DFT results

We ran r²SCAN+rVV10 on Al3 O8 Te1 Tl1 (space group R-3m) and found that its density is 4.65 g/cm^3 and its atomization energy per atom is 5.25 eV/atom.

We ran r²SCAN+rVV10 on Co1 Fe1 H2 O4 (space group Pm) and found that its density is 4.96 g/cm^3, its decomposition energy ΔEd (compound minus competing phases) is 26 meV/atom and its atomization energy per atom is 4.61 eV/atom.

We ran r²SCAN on Cd1 Cl1 F1 (space group P31m) and found that its density is 4.93 g/cm^3 and its atomization energy per atom is 2.93 eV/atom.

When Ca2Cu2Ga (space group Immm) is calculated with r²SCAN, the density is 4.49 g/cm^3, the decomposition energy ΔEd (compound minus competing phases) is -12 meV/atom, the atomization energy per atom is 3.26 eV/atom and the DOS(EF) is 0.42 per eV per atom.

We ran r²SCAN on RbCo2F7 (space group I41/amd) and found that its density is 4.05 g/cm^3, its decomposition energy ΔEd (compound minus competing phases) is 23 meV/atom and its atomization energy per atom is 4.00 eV/atom.

When Cs4 I2 O1 (space group I4/mmm) is calculated with GGA-PBE, the density is 3.85 g/cm^3, the decomposition energy ΔEd (compound minus competing phases) is 26 meV/atom and the atomization energy per atom is 2.56 eV/atom.

When K2 Mn3 O4 (space group Ibam) is calculated with r²SCAN+rVV10, the density is 3.94 g/cm^3, the decomposition energy ΔEd (compound minus competing phases) is 12 meV/atom and the atomization energy per atom is 4.42 eV/atom.

We ran r²SCAN on ThBC (space group Cmcm) (no spin) and found that its density is 9.61 g/cm^3, its atomization energy per atom is 7.11 eV/atom and its DOS(EF) is 0.54 per eV per atom. Experiment gives ThBC (P4122) a density of 9.47 g/cm³ (from unit cell).

We ran r²SCAN on Ca1 Li1 Pb1 (space group P-6m2) and found that its density is 5.46 g/cm^3, its decomposition energy ΔEd (compound minus competing phases) is -23 meV/atom, its atomization energy per atom is 2.76 eV/atom and its DOS(EF) is 0.33 per eV per atom.

We ran GGA-PBEsol on K4 O3 Pb1 (space group Cc) and found that its density is 3.91 g/cm^3.

We ran r²SCAN on Ge3 Hf2 Ta3 Yb1 (space group I4/mmm) and found that its density is 12.46 g/cm^3, its atomization energy per atom is 6.18 eV/atom and its DOS(EF) is 0.44 per eV per atom.

We ran r²SCAN on Gd1 Sn4 Ti6 (space group R-3m) and found that its density is 6.82 g/cm^3, its decomposition energy ΔEd (compound minus competing phases) is -39 meV/atom, its atomization energy per atom is 4.60 eV/atom and its DOS(EF) is 0.57 per eV per atom.

When Ba2 P2 Zn1 (space group Ibam) is calculated with r²SCAN+rVV10, the density is 4.73 g/cm^3, the decomposition energy ΔEd (compound minus competing phases) is -46 meV/atom and the atomization energy per atom is 3.76 eV/atom.

When Cs3 Fe2 O30 W9 (space group P1) is calculated with r²SCAN+U, the density is 6.50 g/cm^3 and the decomposition energy ΔEd (compound minus competing phases) is 37 meV/atom.

When O1 Tl2 (space group P63mc) is calculated with r²SCAN+rVV10, the density is 10.41 g/cm^3 and the atomization energy per atom is 3.20 eV/atom. In the lab, O1 Tl2 (R-3m) shows a cohesive energy of 2.69 eV per atom (heats of formation). In the lab, O1 Tl2 (rhombohedral, R-3m) shows a density of 10.36 g/cm³.

We ran r²SCAN on Eu2 H6 Os1 (space group P63mc) and found that its density is 8.16 g/cm^3, its decomposition energy ΔEd (compound minus competing phases) is 42 meV/atom and its atomization energy per atom is 3.57 eV/atom.

When Ca5 Ga1 Si2 (space group I4/mcm) is calculated with r²SCAN, the density is 2.44 g/cm^3 and the atomization energy per atom is 3.34 eV/atom.

We ran r²SCAN+rVV10 on La2PI (space group R-3m) and found that its density is 5.83 g/cm^3, its atomization energy per atom is 5.05 eV/atom and its DOS(EF) is 0.40 per eV per atom.

We ran GGA-PBE on trigonal Mg3Sb2 and found that its density is 3.95 g/cm^3, its decomposition energy ΔEd (compound minus competing phases) is 6 meV/atom and its atomization energy per atom is 2.35 eV/atom. In the lab, Mg3Sb2 (P-3m1) shows a density of 4.088 g/cm³ (298 K).

When Cl1 H2 Y1 (space group P21/m) is calculated with r²SCAN+rVV10, the density is 3.64 g/cm^3 and the atomization energy per atom is 3.97 eV/atom.

When Sr2FeOsO6 (space group I4/m) is calculated with r²SCAN, the density is 7.07 g/cm^3, the decomposition energy ΔEd (compound minus competing phases) is -69 meV/atom and the atomization energy per atom is 5.58 eV/atom.

We ran r²SCAN+rVV10 on beta-GaSe (space group P63/mmc) and found that its density is 5.02 g/cm^3, its decomposition energy ΔEd (compound minus competing phases) is -90 meV/atom and its atomization energy per atom is 3.54 eV/atom. When it is measured, the density is 5.03 g/cm³ (hexagonal).

We ran r²SCAN on niggliite (PtSn) and found that its density is 12.84 g/cm^3, its decomposition energy ΔEd (compound minus competing phases) is -84 meV/atom, its atomization energy per atom is 5.08 eV/atom and its DOS(EF) is 0.34 per eV per atom. Experiment gives PtSn (P63/mmc) a density of 13.18 g/cm³ (niggliite, nickeline group).

We ran GGA-PBE on Ni2CoGa (space group I4/mmm) and found that its density is 8.84 g/cm^3, its decomposition energy ΔEd (compound minus competing phases) is 68 meV/atom, its atomization energy per atom is 4.48 eV/atom and its DOS(EF) is 0.61 per eV per atom.

When Bi3 Br2 Ir1 (space group Cmcm) is calculated with GGA-PBE, the density is 8.24 g/cm^3, the decomposition energy ΔEd (compound minus competing phases) is 14 meV/atom, the atomization energy per atom is 3.29 eV/atom and the DOS(EF) is 0.42 per eV per atom.

When ordered SmMg3.25Cd0.75Ni (space group P2/m) is calculated with r²SCAN, the density is 4.82 g/cm^3, the decomposition energy ΔEd (compound minus competing phases) is 33 meV/atom and the DOS(EF) is 0.54 per eV per atom.

We ran r²SCAN on Re3Al2 (space group I4/mmm) and found that its density is 14.29 g/cm^3, its atomization energy per atom is 6.11 eV/atom and its DOS(EF) is 0.77 per eV per atom.

When Mg2MnH7 (space group Pmn21) is calculated with r²SCAN, the density is 2.52 g/cm^3, the decomposition energy ΔEd (compound minus competing phases) is -8 meV/atom and the atomization energy per atom is 2.52 eV/atom.

We ran r²SCAN on Sb3 Sn1 Zr5 (space group P63/mcm) and found that its density is 7.84 g/cm^3, its decomposition energy ΔEd (compound minus competing phases) is 3 meV/atom, its atomization energy per atom is 5.13 eV/atom and its DOS(EF) is 0.66 per eV per atom.

We ran r²SCAN+rVV10 on K2 S4 Ta1 Tl1 (space group Ama2) and found that its density is 4.37 g/cm^3 and its atomization energy per atom is 4.34 eV/atom.

We ran r²SCAN+rVV10 on Sb2 Se2 Te1 (space group Pm) and found that its density is 5.81 g/cm^3, its decomposition energy ΔEd (compound minus competing phases) is 19 meV/atom and its atomization energy per atom is 2.92 eV/atom.

We ran r²SCAN+U on Cr3 O6 V1 (space group R3) and found that its density is 5.12 g/cm^3 and its decomposition energy ΔEd (compound minus competing phases) is 5 meV/atom.